First-principles data

Crystal; Symmetry; measured; Method; Formation energy [eV/atom]
Mn2O3(OH); C2/m; -; r2SCAN+U; -1.72
Bi3AuSe2; P-3m1; -; r2SCAN+D4; -0.20
Mn2TiNbO6; R3; -; r²SCAN; -2.59
MgAl2S4; I-42m; -; GGA-PBE; -1.18
Rb3Ag2O4; Cmcm; -; r²SCAN; -0.89
Gd2AgGa3; P3m1; -; r²SCAN; -0.60
ordered Cd0.5Zn0.5Te; R3m; -; rev-vdW-DF2; -0.39
AgLaOTe; P4/nmm; -; r2SCAN+rVV10; -2.13
Li2Fe3OsO8; Cc; -; r2SCAN+U; -1.69
Li5ScS4; R3m; -; r²SCAN; -1.66
PbHfWO6; Pc; -; HSE; -2.36
LiTlPo; Pnma; -; r2SCAN+rVV10; -0.61
ReGeAs; P21/m; -; r²SCAN; -0.04
MgSO4; Cmcm; formation enthalpy -1284.9 kJ/mol (298 K); HSE; -2.01
CuPS3; C2221; -; HSEsol; -0.33
Ca8Mn2Se3S7; R-3m; -; r2SCAN+rVV10; -2.14